First-principles data

ZnBe₂MgS₄ (P-42m) (-1% isotropic strain within the (001) plane) was studied in rSCAN, where its E_strain equals 1.361 meV atom⁻¹ and its mean in-plane normal stress in the tension-positive convention equals -1.185 GPa. Within r2SCAN, SnZnF₆ (R-3) (+3% isotropic strain within the (0001) plane) is found to have an E_strain of 1.830 meV atom⁻¹ and a mean in-plane normal stress in the tension-positive convention of 0.671 GPa. Within PET-OMAD-S (machine-learned potential), Al₂GaInN₄ (R3m) ((0001) biaxial strain, ε∥ = -3.6%, ε⊥ = 0) is found to have an E_strain of 43.09 meV atom⁻¹ and a mean in-plane normal stress in the tension-positive convention of -17.42 GPa. Within PBEsol, SrBa₂As₂ (P-3m1) ((0001) biaxial strain, ε∥ = +1.5%, ε⊥ = 0) is found to have an E_strain of 4.087 meV atom⁻¹ and a mean in-plane normal stress in the tension-positive convention of 1.209 GPa. Within PBEsol, Mg2Cd2STe3 (Cm) (-2.4% biaxial strain in the (001) plane) is found to have an E_strain of 5.779 meV atom⁻¹ and a mean in-plane normal stress in the tension-positive convention of -1.252 GPa. Within r2SCAN, orthorhombic GaLaO₃ (+1.5% shear, axes [001] and [010]) is found to have an E_strain of 0.867 meV atom⁻¹ and a shear stress of 1.567 GPa. ZnCdMg₂O₄ (Cm) (+0.5% isotropic strain within the (001) plane) was studied in PBEsol, where its E_strain equals 0.296 meV atom⁻¹ and its mean in-plane normal stress in the tension-positive convention equals 0.736 GPa. rock-salt SnTe (Fm-3m) (-1% biaxial strain in the (111) plane) was studied in r2SCAN, where its E_strain equals 1.447 meV atom⁻¹ and its mean in-plane normal stress in the tension-positive convention equals -0.717 GPa. Cd₃MgSeTe₃ (Pmm2) (-1% [010] uniaxial strain) was studied in PET-MAD-S 1.6 (machine-learned potential), where its E_strain equals 0.405 meV atom⁻¹ and its uniaxial tensile stress (negative in compression) equals -0.399 GPa. SrPdO3 (C2/m) (-1% biaxial strain in the (010) plane) was studied in PET-OMAD-S (machine-learned potential), where its E_strain equals 1.706 meV atom⁻¹ and its mean in-plane normal stress in the tension-positive convention equals -2.136 GPa. chalcopyrite SnZnP₂ (I-42d) (+1.6% [001] uniaxial strain) was studied in LDA, where its E_strain equals 1.431 meV atom⁻¹ and its uniaxial tensile stress (negative in compression) equals 1.348 GPa. Within SevenNet-0 (machine-learned potential), Ga₆P₂As₃Sb (P-4m2) (+1% isotropic strain within the (001) plane) is found to have an E_strain of 1.235 meV atom⁻¹ and a mean in-plane normal stress in the tension-positive convention of 0.835 GPa. AlGa₃P₄ (R3m) (-0.8% [0001] uniaxial strain) was studied in PET-MAD-S 1.6 (machine-learned potential), where its E_strain equals 0.563 meV atom⁻¹ and its uniaxial tensile stress (negative in compression) equals -1.166 GPa. Within PET-MAD-S 1.6 (machine-learned potential), Al₂MgO₄ spinel (-0.8% [110] uniaxial strain) is found to have an E_strain of 0.557 meV atom⁻¹ and a uniaxial tensile stress (negative in compression) of -2.321 GPa. Within r2SCAN, Al₄GaN₂P₃ (I-4m2) ((001) biaxial strain, ε∥ = -3.6%, ε⊥ = 0) is found to have an E_strain of 39.61 meV atom⁻¹ and a mean in-plane normal stress in the tension-positive convention of -11.96 GPa. GaInS₃ (Cmc2₁) (+1.5% isotropic strain within the (010) plane) was studied in PET-OMat-S+D3(BJ) (machine-learned potential), where its E_strain equals 3.929 meV atom⁻¹ and its mean in-plane normal stress in the tension-positive convention equals 1.845 GPa. InSiS₃ (P-31m) ((0001) biaxial strain, ε∥ = +1%, ε⊥ = 0) was studied in vdW-DF3-opt2, where its E_strain equals 1.841 meV atom⁻¹ and its mean in-plane normal stress in the tension-positive convention equals 1.481 GPa. ZrMgNa₂Se₄ (P2/m) (-0.5% isotropic strain within the (010) plane) was studied in PBEsol, where its E_strain equals 0.317 meV atom⁻¹ and its mean in-plane normal stress in the tension-positive convention equals -0.453 GPa. tetragonal SiS2 (I-42d) (-1.5% uniaxial strain along [001]) was studied in PET-MAD-S 1.6 (machine-learned potential), where its E_strain equals 0.413 meV atom⁻¹ and its uniaxial tensile stress (negative in compression) equals -0.377 GPa. Mg3BN3 (P63/mmc) (+0.8% biaxial strain in the (10-10) plane) was studied in PET-OMat-S (machine-learned potential), where its E_strain equals 0.912 meV atom⁻¹ and its mean in-plane normal stress in the tension-positive convention equals 1.401 GPa. magnetite (Fe₃O₄) (+1.5% [001] uniaxial strain) was studied in PBEsol (remark: doubtful), where its E_strain equals 0.599 meV atom⁻¹ and its uniaxial tensile stress (negative in compression) equals 1.476 GPa. In₄HgSb₄S (R3m) (+1% [1-100] uniaxial strain) was studied in CHGNet 0.3.0 (machine-learned potential), where its E_strain equals -0.167 meV atom⁻¹ and its uniaxial tensile stress (negative in compression) equals 0.069 GPa. GaNaAs (C2/m) ((001) biaxial strain, ε∥ = -3%, ε⊥ = 0) was studied in PBEsol, where its E_strain equals 13.23 meV atom⁻¹ and its mean in-plane normal stress in the tension-positive convention equals -3.302 GPa. Within r2SCAN+rVV10, wurtzite BeO (P6₃mc) (+1.8% shear, axes [11-20] and [0001]) is found to have an E_strain of 1.021 meV atom⁻¹ and a shear stress of 2.637 GPa.